At the r2SCAN+rVV10 level, a 5-atom platinum cluster supported on monolayer PtSe2 in the 1T phase (energetically best arrangement flat on the substrate) shows a shortest Pt-Pt distance within the cluster of 2.53 Å, a shortest distance to a surface Se atom of 2.31 Å, a net Bader charge on the cluster of -0.40 e, a net Hirshfeld spin moment on the cluster of 1.1 μB and an adhesion energy against the free cluster frozen in this shape (positive if bound) of 5.76 eV.

At the PBEsol level, a 2-atom Pt cluster on bare RuAl(110) (lowest flat-lying form) shows a shortest Pt-Pt distance within the cluster of 2.74 Å, a shortest distance to a surface Al atom of 2.36 Å, a net Bader charge on the cluster of -1.70 e, a net Hirshfeld spin moment on the cluster of 0.0 μB and an adhesion energy against the free cluster frozen in this shape (positive if bound) of 9.20 eV.